- an extra Mo atom in amorphous sp²-bonded BN, charge +2, Fermi level at mid-gap, mean over cells' lowest sites: DFT (r2SCAN) (remark: not checked against measurements; the glass is a bond-switching model; the glass settled further in some cells) E_sol vs. bulk Mo 3.16 eV, solution energy referenced to the isolated Mo atom -2.45 eV
- hexagonal MoP (#187), Be incorporated on the Mo sublattice: PBEsol on r2SCAN geometries (remark: not checked against measurements) heat of solution of beryllium (references: bulk Be and bulk Mo) 2.78 eV
- hexagonal WC (#187), P bound to the C vacancy, P with 6 W and 8 C neighbors, including C vacancy formation, chemical potentials from gaseous P2 for P and the pure element for C: RPBE on rescaled r2SCAN geometries (remark: not checked against measurements) E_sol (no ZPE) 0.49 eV, solution energy including r2SCAN zero-point energy 0.56 eV
- Pt interstitial in a-W36Si14N50, starting positions at the largest voids, after relaxation, mean over sites: RPBE on r2SCAN geometries (remark: not checked against measurements; a learned potential made the glass; the glass settled further at some sites) E_sol vs. bulk Pt 0.71 eV
- Ru interstitial in a-ZrSiO4, in charge state -1, E_F = (E_VBM + E_CBM)/2, averaged over the most favourable site per cell: HSE06 on r2SCAN geometries (remark: not checked against measurements; a learned potential made the glass) solution energy referenced to the isolated Ru atom -0.57 eV
- hexagonal HfB2 (#191), Rh incorporated on the Hf sublattice: RPBE on r2SCAN geometries (remark: not checked against measurements; may not be converged with the cell's size) heat of solution of rhodium (references: bulk Rh and bulk Hf) 4.47 eV
- Ir interstitial in a-Sc2O3, in charge state +3, E_F = (E_VBM + E_CBM)/2, averaged over the most favourable site per cell: DFT (r2SCAN) (remark: not checked against measurements; a learned potential made the glass) E_sol vs. bulk Ir 3.53 eV, solution energy referenced to the isolated Ir atom -3.57 eV
- orthorhombic TiSi2 (#70), Re at an interstitial site: PBEsol on r2SCAN geometries (remark: not checked against measurements; it pushes an atom of Ti off its site) E_sol(Re) vs. bulk Re 3.10 eV
- cubic RuSi (#221), Zn incorporated on the Si sublattice, element-rich limits at μ_i = μ_i(pure element) or where a vacancy formation energy reaches zero, other compounds neglected: optB86b-vdW on r2SCAN geometries (remark: not checked against measurements; may not be converged with the cell's size) dissolution energy of Zn from bulk Zn (Ru-rich) -0.36 eV, dissolution energy of Zn from bulk Zn (Si-rich) 0.24 eV
- cubic NiAl (#221), Be incorporated on the Al sublattice: PBEsol on r2SCAN geometries (remark: not checked against measurements) heat of solution of beryllium (references: bulk Be and bulk Al) 0.77 eV
- tetragonal Ti2N (#136), Ir incorporated on the Ti sublattice, element-rich limits at μ_i = μ_i(pure element) or where a vacancy formation energy reaches zero, other compounds neglected: PBEsol on r2SCAN geometries (remark: not checked against measurements) dissolution energy of Ir from bulk Ir (Ti-rich) 2.30 eV, dissolution energy of Ir from bulk Ir (N-rich) 0.10 eV
- Ti5Si3 (P63/mcm), interstitial S, most stable site, S next to 6 Ti, S taken from H2S with release of H2: r2SCAN+rVV10 on rescaled r2SCAN geometries (remark: not checked against measurements) E_sol (no ZPE) -3.16 eV, solution energy including r2SCAN zero-point energy -3.23 eV
- hexagonal Ti2AlN (#194), Mn incorporated on the N sublattice: DFT (r2SCAN) (remark: not checked against measurements) solution energy of Mn relative to bulk Mn and N2 8.49 eV
- AuAl2 (Fm-3m), Ar trapped at a vacancy of Au, Ar next to 8 Al, including the vacancy's formation, Ar taken from Ar gas, removed Au referred to the pure element: DFT (r2SCAN) (remark: not checked against measurements) E_sol (no ZPE) 7.03 eV, ZPE-corrected solution energy 7.06 eV
- cubic Mo3Si (#223), K incorporated on the Si sublattice: DFT (r2SCAN) (remark: not checked against measurements) heat of solution of potassium (references: bulk K and bulk Si) 9.17 eV
- tetragonal Ta4N5 (#87), Na incorporated on the Ta sublattice: optB86b-vdW on r2SCAN geometries (remark: not checked against measurements) heat of solution of sodium (references: bulk Na and bulk Ta) 2.01 eV
- cubic RuTi (#221), Zn incorporated on the Ti sublattice, element-rich limits at μ_i = μ_i(pure element) or where a vacancy formation energy reaches zero, other compounds neglected: RPBE on r2SCAN geometries (remark: not checked against measurements; may not be converged with the cell's size) dissolution energy of Zn from bulk Zn (Ru-rich) -0.61 eV, dissolution energy of Zn from bulk Zn (Ti-rich) 0.87 eV
- Pb_i in a-SiN:H ([H] = 20 at.%), charge 0 e, most stable site in each amorphous cell, cell-averaged: DD-PBE0 on r2SCAN geometries (remark: not checked against measurements; the glass is a bond-switching model; the guest binds to a flaw of the glass in some cells) solution energy referenced to the isolated Pb atom -0.94 eV
- an extra Sr atom in amorphous Si2N2O, charge +2, Fermi level at mid-gap, mean over cells' lowest sites: r2SCAN+rVV10 on r2SCAN geometries (remark: not checked against measurements; a learned potential made the glass; the guest binds to a flaw of the glass in some cells) E_sol vs. bulk Sr -1.97 eV, solution energy referenced to the isolated Sr atom -3.95 eV
- an extra Pt atom in amorphous W39Si23N38, relaxed from the largest voids, mean over sites: DFT (r2SCAN) (remark: not checked against measurements; a learned potential made the glass) E_sol vs. bulk Pt 0.16 eV
- an extra Ru atom in amorphous MgAl2O4, charge +3, Fermi level at mid-gap, mean over cells' lowest sites: DD-PBE0 on r2SCAN geometries (remark: not checked against measurements; a learned potential made the glass) solution energy referenced to the isolated Ru atom -1.85 eV
- hexagonal NbN (#187), In at an interstitial site: optB86b-vdW on r2SCAN geometries (remark: not checked against measurements; it pushes an atom of Nb off its site) E_sol(In) vs. bulk In 13.93 eV
- an extra Pd atom in hydrogenated amorphous silicon carbonitride (SiCN:H) with 39% H, charge -1, Fermi level at mid-gap, mean over cells' lowest sites: HSE06 on r2SCAN geometries (remark: not checked against measurements; the glass is a bond-switching model) solution energy referenced to the isolated Pd atom -0.95 eV
- cubic OsAl (#221), Ca incorporated on the Al sublattice: optB86b-vdW on r2SCAN geometries (remark: not checked against measurements) heat of solution of calcium (references: bulk Ca and bulk Al) 3.35 eV
- orthorhombic IrSi (#62), Ta incorporated on the Ir sublattice, element-rich limits at μ_i = μ_i(pure element) or where a vacancy formation energy reaches zero, other compounds neglected: optB86b-vdW on r2SCAN geometries (remark: not checked against measurements) dissolution energy of Ta from bulk Ta (Ir-rich) 0.70 eV, dissolution energy of Ta from bulk Ta (Si-rich) -0.59 eV
- orthorhombic MoN (#62), Br at an interstitial site, minimum-energy configuration, Br_N plus kicked-out N, Br coordination 6 Mo + 8 N, off-lattice host N, Br2(g) as the Br reservoir: DFT (r2SCAN) (remark: not checked against measurements; the defect's cell may have distorted, which slightly raises its energy; the small cell strains the interstitial, raising its energy) E_sol (no ZPE) 7.94 eV, ZPE-corrected solution energy 7.98 eV
- an extra Zn atom in amorphous Zn2SiO4, charge 0, mean over cells' lowest sites: DFT (r2SCAN) (remark: not checked against measurements; a learned potential made the glass; charge or spin leaves the guest in some cells) E_sol vs. bulk Zn 0.45 eV, solution energy referenced to the isolated Zn atom -1.02 eV
- orthorhombic RhSi (#62), Ir incorporated on the Si sublattice: optB86b-vdW on r2SCAN geometries (remark: not checked against measurements; may not be converged with the cell's size) heat of solution of iridium (references: bulk Ir and bulk Si) 3.58 eV
- an extra Ir atom in amorphous SiOCN with 11% H, charge +1, Fermi level at mid-gap, mean over cells' lowest sites: HSE06 on r2SCAN geometries (remark: not checked against measurements; the glass is a bond-switching model) solution energy referenced to the isolated Ir atom -2.94 eV
- cubic TiC (#225), Sn incorporated on the C sublattice, element-rich limits at μ_i = μ_i(pure element) or where a vacancy formation energy reaches zero, other compounds neglected: PBEsol on r2SCAN geometries (remark: not checked against measurements) dissolution energy of Sn from bulk Sn (Ti-rich) 5.73 eV, dissolution energy of Sn from bulk Sn (C-rich) 6.40 eV
- Ni2Al3 (P-3m1), Na on Al's site, the lowest of the inequivalent sites, rich limits set by the pure elements or spontaneous vacancies, ignoring other compounds: optB86b-vdW on r2SCAN geometries (remark: not checked against measurements) dissolution energy of Na from bulk Na (Ni-rich) 1.86 eV, dissolution energy of Na from bulk Na (Al-rich) 2.89 eV
- Bi interstitial in a-Cu50Ta50, starting positions at the largest voids, after relaxation, mean over sites: RPBE on r2SCAN geometries (remark: not checked against measurements; a learned potential made the glass) E_sol vs. bulk Bi 1.72 eV